an O vacancy with added 2 H near the interface of amorphous HfO2 on amorphous In2O3, 0.6 Å into the amorphous In2O3 from interface 1 by DFT-r2SCAN (remark: one site in one model; shallow levels aren't counted; the passivant doesn't stay bonded at the defect; includes a wider rearrangement of the stack) → stable charge state q for any E_F in the a-In₂O₃ gap 4 e